Computed values

RPBE gives a single Al adatom at a B-type step on Al(111) with In in every other edge site (remark: the same calculation in r2SCAN+rVV10 missed its lab check on metal adatoms; the adatom is metastable, as it's lower once it enters or rearranges the surface; the added element's arrangement is assumed) an adsorption energy at the step foot, relative to the free atom (negative = bound) of -2.781 eV.
TASK on r²SCAN geometries gives GaN (P63mc) with Te on 1.39% of the N sites (6.1×10²⁰ cm⁻³) (periodic array of neutral dopants, at the undoped r2SCAN lattice, no spin-orbit coupling) (remark: not checked against measurements) an electron Fermi energy referenced to the conduction band edge of 0.930 eV.
LAK on r²SCAN geometries gives an O atom (bonded to 2 In, 1 Ga and 1 Zn; 3.25 Å from the defect) at interstitial H (charge -1; as a hydroxyl; nearest metals Zn at 2.5 Å, In at 2.7 Å, Ga at 2.9 Å, In at 3.0 Å and In at 3.0 Å) in a-InGaZnO4 obtained at a quenching rate of 270 K ps⁻¹ (remark: such values missed their lab check; a learned potential made the glass; it may ionize in a larger cell; metals trap two of the electrons, and in HSE06 such forms are almost never as stable as charge +1) a nuclear quadrupole coupling constant C_Q of ¹⁷O of -2.80 MHz.
scalar-relativistic ωB97M-V predicts that a free pair of neutral palladium and osmium atoms (classical trajectories on the repulsive branch of the lowest potential curve found, at the stated c.m. energy) (remark: not checked against measurements) has a momentum-transfer cross section at 100 eV of 4.98 Å², a momentum-transfer cross section at 300 eV of 3.35 Å², a momentum-transfer cross section at 1000 eV of 2.01 Å² and a momentum-transfer cross section at 3000 eV of 1.14 Å².